First-principles data

TlAlSe2 in I4/mcm, +2.25% biaxial strain in the (100) plane, other dimensions held
functional: PBEsol
calculated lowest direct band-gap energy E_dir: 0.490 eV

GeSi7 in Pm
functional: PBE0@PBE
calculated lowest direct band-gap energy E_dir: 1.565 eV

Pb5SnS4Se2 in P1, (001) plane strained biaxially by +1%
functional: AM05
remark: doubtful: the k-mesh, or the interpolation on it, may be too coarse
calculated lowest direct band-gap energy E_dir: 0.166 eV

MgCdS2 in P3m1, ε_[11-20] = -1%, uniaxial
functional: LDA
calculated lowest direct band-gap energy E_dir: 1.715 eV